{"formula": "8-formula-unit perovskite BaTiO3 supercell with 4 K for Ba and 4 Ta for Ti", "case": "1 SQS cell, stress = 0", "xc": "GGA-PBEsol", "remark": "not checked against measurements", "energy of formation from the perovskites, 0.5 BaTiO3 + 0.5 KTaO3 [meV per formula unit]": 57.3}